{"formula": "lithium pyrophosphate (Li4P2O7)", "sg": "P-1, no. 2", "case": "gap: G0W0, wavelength: 150, thickness: 500", "xc": "r2SCAN with independent particles and G0W0's gap, where absorption reaches 1 per μm", "remark": "0.76 eV above the gap", "threshold energy hν for an absorption coefficient of 1 per micron [eV]": 10.37}
{"formula": "Ba2CdS3", "sg": "Pnma", "case": "gap: G0W0, wavelength: 589, thickness: 500", "xc": "r2SCAN with independent particles and G0W0's gap, where absorption reaches 1 per μm", "threshold energy hν for an absorption coefficient of 1 per micron [eV]": 3.85}